## amorphous InGaZnO4 of low density (4.75 g/cm³), Ga atom (neighbours O at 1.83, 1.84 and 1.84 Å; H at 1.60 Å; nearest metal Zn at 2.94 Å; 1.6 Å from the defect) at an O vacancy holding one H (charge -1; as H on metal; the missing O was bonded to 1 Ga and 3 Zn; nearest metals Ga at 1.7 Å, Zn at 1.8 Å, Zn at 2.1 Å, Ga at 3.7 Å and In at 3.7 Å)
HSE06 on r²SCAN geometries results
remark: such values missed their lab check; a learned potential made the glass; it may ionize in a larger cell; metals trap two of the electrons, and in HSE06 such forms are almost never as stable as charge +1
C_Q (e²qQ/h) of ⁷¹Ga: 15.9 MHz
quadrupolar asymmetry: 0.61

## trimethylsiloxy-functionalized α-cristobalite SiO2(101) (2.4 OSiMe3 and 2.4 OH per nm²) with adsorbed WCl6, coverage 0.61 per nm², intact
rev-vdW-DF2//r²SCAN+rVV10 results
remark: not checked against measurements; one of several forms of this termination
adsorption energy, defined as E(adsorbate/surface) − E(surface) − E(free adsorbate): -0.45 eV

## m-HfO2, Zr-C pair (Zr_Hf–C_O), charge +3, at a 3-fold site of O, C1 symmetry, atom: the defect's C, with 2 O, 2 Hf and 1 Zr as neighbours
r2SCAN meta-GGA results
Einstein wavenumber ν̃_E in the stiffest direction with the remaining atoms held fixed: 843 cm-1
middle principal Einstein frequency of the atom with the rest of the lattice held fixed: 779 cm-1
Einstein wavenumber along the softest principal axis (all other atoms fixed): 483 cm-1